Computed values

When an In atom (bonded to 5 O at 2.09 to 2.22 Å) in InGaZnO₄ with an amorphous structure (defect-free, quenched sample 5) is calculated with LAK on r²SCAN geometries (remark: such values missed their lab check, which had only other elements; a learned potential made the glass), the ¹¹⁵In nuclear quadrupole coupling constant (C_Q) is 270 MHz.

We ran DFT-r2SCAN on an In atom (bonded to 5 O; 2.54 Å from the defect) at interstitial H (charge +1; as a hydroxyl; nearest metals In at 2.5 Å, In at 2.5 Å, In at 2.7 Å, In at 2.8 Å and In at 2.9 Å) in amorphous In2O3 (remark: such values missed their lab check, which had only other elements; a learned potential made the glass) and found that its ¹¹⁵In nuclear quadrupole coupling constant (C_Q) is -108 MHz and its ηQ is 0.42.

When an In atom (bonded to 6 O at 2.07 to 2.31 Å) in amorphous In-Ga-Zn oxide (In:Ga:Zn = 2:1:1) (defect-free, quenched sample 3) is calculated with r²SCAN with semicore states (remark: such values missed their lab check, which had only other elements; a learned potential made the glass), the ¹¹⁵In nuclear quadrupole coupling constant (C_Q) is -228 MHz.

When an In atom (bonded to 6 O; to 5 O without the defect; 3.73 Å from the defect) at an O vacancy (charge 0; the missing O was bonded to 3 In; nearest metals In at 1.7 Å, In at 2.1 Å, In at 2.1 Å, In at 3.1 Å and In at 3.6 Å) in amorphous oxide with a metal composition of In:Ga:Zn = 10:1:1 is calculated with LAK on r²SCAN geometries (remark: such values missed their lab check, which had only other elements; a learned potential made the glass), the ¹¹⁵In nuclear quadrupole coupling constant (C_Q) is 254 MHz.